Computed values

With HSE06 on r2SCAN geometries, we obtain for an O atom (bonded to 1 In, 2 Ga and 1 Zn; 2.86 Å from the defect) at interstitial H (charge -1; as a hydroxyl; nearest metals Ga at 2.5 Å, Zn at 2.7 Å, Ga at 2.8 Å, Zn at 2.9 Å and In at 2.9 Å) in non-crystalline In–Ga–Zn oxide with [In]:[Ga]:[Zn] = 1:3:6 (remark: such values missed their lab check; a learned potential made the glass; metals trap two of the electrons, and in HSE06 such forms are almost never as stable as charge +1; includes a lasting rearrangement of the glass) a C_Q(¹⁷O) of -1.48 MHz.

With LAK with a full core hole on r2SCAN geometries, we obtain for an O atom (neighbours Zn at 1.98 Å (which has 4 O), In at 2.05 Å (4 O), In at 2.07 Å (5 O); 2.35 Å from the defect) at an O vacancy (charge +2; the missing O was bonded to 2 In and 2 Zn; nearest metals In at 2.4 Å, In at 2.5 Å, Zn at 2.6 Å, Zn at 2.6 Å and Zn at 3.4 Å) in amorphous In-Zn oxide (In:Zn = 1:5) (1 eV broadening, energy scale calibrated to ZnO's measured peak) (remark: not checked against measurements; a learned potential made the glass) a maximum cross-section σ_max of the 1st of 2 O K-edge absorption peaks of 1.09 Mb and a cross section at the 2nd of 2 maxima in the O K-edge NEXAFS of 0.55 Mb.

Calculations on Cl_i in MgZnSe2 (space group P-4m2) (an ordered alloy) with DD-RSH-CAM (remark: a lower state may be missing; a charge may not be stable; a further charge may be stable; the guest may have taken a host atom's site; this method missed its lab check) yield a maximum stable charge state of 2 e.

With r2SCAN on PBEsol geometries, we obtain for substitutional V on the W site at the 1/2⟨111⟩ edge dislocation in W (space group Im-3m) (Burgers vector 1/2⟨111⟩, line along ⟨112⟩, glide plane (110), one defect per 7.7 Å of line) (remark: this method missed its lab check) a defect–dislocation binding energy, positive for attraction of 0.46 eV.

Calculations on the net deposition reaction ZrCl4 (g) + 4 SiH3N(CH3)2 (g) -> ZrSi2 (s) + 4 CH3NCH2 (g) + 2 SiCl2 (g) + 8 H2 (g) with optB88-vdW//rev-vdW-DF2 (remark: this method missed its lab check, putting depositions too far uphill) yield a reaction energy without zero-point or thermal corrections of 9.04 eV, a Δ_rG at 200 °C, p_i = 1 bar for every gas of 2.62 eV, a Δ_rG at 300 °C, p_i = 1 bar for every gas of 1.50 eV and a Δ_rG at 400 °C, p_i = 1 bar for every gas of 0.36 eV.

Calculations on the (N_P + H_i) complex in GaP (charge 0, spin 1/2, about C3v symmetry, nucleus: P with 4 Ga at 2.35 to 2.36 Å, 5.81 Å from the atom with the most spin, mean of 3 alike) with DD-PBE0 on HSE06 geometries yield a spin-up minus spin-down electron count in the atom's Voronoi cell of 0.019 electrons.

With DFT-PBEsol, we obtain for a 5-atom Cu cluster on bare GaAs(110) (lowest form found, unreacted with the surface) (remark: the same calculation in r2SCAN+rVV10 missed its lab check; may include a change of the surface itself; an atom lies within the surface; includes a change of depth between the clusters) a dissociation energy into adsorbed 3-atom and 2-atom clusters of 0.98 eV.

With LAK on r2SCAN geometries, we obtain for zinc-blende SiC (3C, F-43m) with 6.25% Tl substitution on the C sublattice (3.0×10²¹ dopants/cm³) (periodic array of neutral dopants, at the undoped r2SCAN lattice, no spin-orbit coupling) (remark: not checked against measurements; its carriers are neither clearly free nor bound; the valence band edge is ill-defined) a calculated mean energy of the lowest majority-spin impurity band in the gap above the valence band edge of 1.12 eV, a calculated onset of the lowest majority-spin impurity band in the gap relative to E_VBM of 0.91 eV, a calculated top of the lowest majority-spin impurity band in the gap above the valence band edge of 1.63 eV, an occupancy f of the lowest majority-spin impurity band (IB) in the gap of 100 %, a localization on Tl of the lowest majority-spin impurity band in the gap of 30 % and a Tl-neighbor weight of the lowest impurity band in the majority-spin gap of 27 %.

Calculations on the Si2Cl6* → 2 SiCl3* reaction on silicon-terminated tetragonal MoSi2(112) precovered with 12.1 fluorine atoms per nm² (1.24 nm² cell) with rev-vdW-DF2 (remark: this method missed its lab check on clean surfaces' barriers; the surface itself rearranges; may include a further rebuilding of the surface; only an estimate, as no saddle converged) yield a forward activation barrier from the adsorbed reactant of 2.86 eV and a saddle-point energy with respect to the gaseous reactant of 2.29 eV.

With DD-PBE0 + transition-state theory with r2SCAN prefactors, we obtain for amorphous indium gallium zinc oxide (In:Ga:Zn = 1:4:1 in atomic ratio) with interstitial chlorine (mean over sites) (remark: a learned potential made the glass; not checked against measurements; a lower hop is often missed; one hop doesn't show how mobile it is) a log10 Γ for the lowest-barrier hop of Cl to another site, Γ in s⁻¹, q = -1, 100 °C of -6.7, a log10 Γ for the lowest-barrier hop of Cl to another site, Γ in s⁻¹, q = -1, 250 °C of -1.0 and a log10 Γ for the lowest-barrier hop of Cl to another site, Γ in s⁻¹, q = -1, 400 °C of 2.2.

With rev-vdW-DF2, we obtain for the band of the antisymmetric C-H stretch of CH3 bonded to N (the 2nd highest in wavenumber of 3 such; 4 modes per cell) at the reacting site after the step N-H* + Hf(NMe2)4 → N-Hf(NMe2)3* + HNMe2 on β-Si3N4(10-10) with surface densities of 4.5 nm⁻² for NH2 and 4.5 nm⁻² for NH (1.3 nm² cell) (remark: the product may have lower forms) a ⟨d⟩ of the stretching bonds of 1.112 Å.

Calculations on the reaction chd* → cyclo[CH2CHCHCHCHCH]* + H* on Mo(110) precovered with 2.3 (EtCp) per nm² (1.75 nm² cell, chd: 1,3-cyclohexadiene) with harmonic transition-state theory on optB88-vdW//rev-vdW-DF2 (remark: the same calculation in rev-vdW-DF2 missed its lab check on clean surfaces' barriers; may be too fast, as any rise to the separated fragments isn't counted) yield a log10 of the forward rate constant in s⁻¹ at 200 °C of 12.1, a log10 of the forward rate constant in s⁻¹ at 300 °C of 12.3 and a log10 of the forward rate constant in s⁻¹ at 400 °C of 12.4.

Calculations on a free-standing 0.47 nm diameter [100] nanowire of PtAl2 (space group Fm-3m) (6 atoms per repeat, as Al4Pt2, 300 K, current along the wire) with RPBE on rescaled r2SCAN geometries (remark: not checked against measurements) yield a ballistic conductance for a Fermi level shift of -0.2 eV of 1.01 G₀, a ballistic conductance for a Fermi level shift of -0.1 eV of 1.38 G₀, a ballistic conductance for a Fermi level shift of +0.1 eV of 1.90 G₀ and a ballistic conductance for a Fermi level shift of +0.2 eV of 1.18 G₀.

With r2SCAN with a full core hole, we obtain for an O atom (neighbours Ga at 1.91 Å (which has 4 O), In at 2.11 Å (5 O), In at 2.17 Å (6 O), Ga at 2.19 Å (5 O)) in amorphous In-Ga-O with In:Ga = 2:1 (defect-free, quenched sample 1, 1 eV broadening, energy scale calibrated to ZnO's measured peak) (remark: not checked against measurements; a learned potential made the glass) a maximum cross-section σ_max of the 1st of 3 O K-edge absorption peaks of 0.92 Mb, a cross section at the 2nd of 3 maxima in the O K-edge NEXAFS of 0.81 Mb and an oxygen K-edge X-ray absorption cross section at peak 3 of 3 of 0.43 Mb.

Calculations on AlH(CH3)2* → AlH(CH3)* + CH3* on Br-precovered, Al-terminated Al3Ta(110) (7.2 Br/nm²) (1.4 nm² cell) with harmonic transition-state theory on r2SCAN+rVV10//rev-vdW-DF2 (remark: the same calculation in rev-vdW-DF2 missed its lab check on clean surfaces' barriers; the surface itself rearranges; the layer rearranges into a lower form than its reference; the layer has a lower arrangement that the search missed; counts from the reactant's rearranged layer; the top may be too high, as its layer is in a higher form than the reactant's; may include a further rebuilding of the surface) yield a log10 of the forward rate constant in s⁻¹ at 200 °C of 8.0, a log10 of the forward rate constant in s⁻¹ at 300 °C of 8.6 and a log10 of the forward rate constant in s⁻¹ at 400 °C of 9.0.

Calculations on a Zn atom (bonded to 5 O; 2.50 Å from the defect) at interstitial H (charge -1; as a hydroxyl; nearest metals In at 2.5 Å, In at 2.5 Å, Zn at 2.5 Å, In at 2.6 Å and In at 2.7 Å) in non-crystalline In–Ga–Zn oxide with [In]:[Ga]:[Zn] = 5:1:3 with LAK on r2SCAN geometries (remark: such values missed their lab check; a learned potential made the glass; it may ionize in a larger cell; metals trap two of the electrons, and in HSE06 such forms are almost never as stable as charge +1; includes a lasting rearrangement of the glass) yield a zinc-67 quadrupolar coupling C_Q of -25.6 MHz.